Simulation summary

Calculations on In2ZnCa2 in C2/m with SevenNet-l3i5 (machine-learned potential) yield a formation energy of -0.42 eV/atom.

Calculations on Al4PdSc5 in P4/mmm with vdW-DF2 yield a formation energy of -0.55 eV/atom.

With DFT (PBEsol), we obtain for ordered Ba0.5Ca0.5Mn2P2 in Pm (remark: doubtful) a formation energy of -0.64 eV/atom.

With DFT (PBEsol), we obtain for InAlP2 in P-4m2 (at 2 GPa) an electron band mass of 0.33 m_e.